Computed values

When an ordered monolayer of the amine C4H11N (R-NH2 → RNH2*, R = butyl) on pristine (111) facet of Ag (coverage 5.56 molecules nm⁻², 2 per surface cell) is calculated with rev-vdW-DF2 (remark: this kind of calculation missed its lab check; such changes were mostly too negative; not every molecule is bonded to the surface), the change in work function on coating is -1.84 eV. When interstitial Si in BN [F-43m] is calculated with r2SCAN with HSE06 band edges (remark: a lower state may be missing; the guest may have taken a host atom's site; not converged with the cell's size; the host's gap may be too narrow), the transition level above valence band (0/-1) is 5.36 eV and the transition level below conduction band (0/-1) is 0.43 eV. We ran LC-ωPBE-D3(BJ)/SMD//B3LYP-D4 on the aqueous cleavage of the Si-N bond of Si(NH2)3-NH2 (a cluster model of silicon nitride) by H3PO4 with H3O⁺ (3 further explicit waters, etchant at 1 mol/L, its parts already together, associative path) (remark: this method missed its lab check; ωB97M-V's Si-N barriers are far below those from measured etch rates) and found that its Gibbs energy barrier at 25 °C (largest rise from the reactants or any minimum reached first) is 63.0 kJ/mol and its log10 of the Eyring rate per bond in s⁻¹ (25 °C, 1 mol/L of preassociated etchant) is 1.8. When a Ga atom (with a share of the trapped electrons; neighbours O at 1.86, 1.91 and 1.95 Å; nearest metal Ga at 2.54 Å; 1.65 Å from the defect) at an O vacancy holding one H (charge -1; as H on metal; the missing O was bonded to 1 In and 2 Ga; nearest metals Ga at 1.7 Å, Ga at 1.8 Å, In at 2.4 Å, Zn at 2.8 Å and Zn at 3.2 Å) in am-InGaZnO4 is calculated with r2SCAN (remark: a learned potential made the glass; metals trap two of the electrons, and in HSE06 such forms are almost never as stable as charge +1), the gain of s electrons in the atom's sphere (relative to the same atom without the defect) is 0.10. When F-43m AlAs containing 6.8×10²⁰ cm⁻³ of Ge_Al defects (3.12% of Al sites) (periodic dopants in charge state q = 0, undoped lattice parameters from r2SCAN, w/o SOC) is calculated with r2SCAN (remark: not checked against measurements; one dopant per cell can't show mixed charge states), the number of free carriers per dopant in the host's bands is 0.00. We ran r2SCAN on an In atom (bonded to 5 O at 2.09 to 2.17 Å) in indium gallium oxide (amorphous, 2 In per 1 Ga) (quenched, defect-free, sample ID 5) (remark: such values missed their lab check, which had only other elements; a learned potential made the glass) and found that its quadrupole coupling C_Q of ¹¹⁵In is -149 MHz and its field-gradient asymmetry η is 0.76. When the reaction AlH(CH3)2* → Al(CH3)2* + H* on Al-terminated Al3Ti(110) precovered with 10.0 Cl per nm² (1.4 nm² cell) is calculated with harmonic transition-state theory on optB88-vdW//rev-vdW-DF2 (remark: the same calculation in rev-vdW-DF2 missed its lab check on clean surfaces' barriers; the surface itself rearranges; an adsorbed state may be short-lived; the layer has a lower arrangement that the search missed; the barrier may be far too high, as the path may not begin at the reactant's lowest pose; the saddle has no imaginary mode on a rigid slab; may include a further rebuilding of the surface), the log10 of the forward rate constant in s⁻¹ (200 °C) is 7.9, the log10 of the forward rate constant in s⁻¹ (300 °C) is 8.6 and the log10 of the forward rate constant in s⁻¹ (400 °C) is 9.1. When a pair made of an Y dopant on a La site and an Y dopant on a La site in hexagonal La2O3 (charge +1, spin 1/2, about Cs symmetry, nucleus: La with 7 O at 2.36 to 2.69 Å, 2.64 Å from the atom with the most spin) is calculated with DD-PBE0 on HSE06 geometries, the net spin on the atom (in its Voronoi cell) is -0.006 electrons.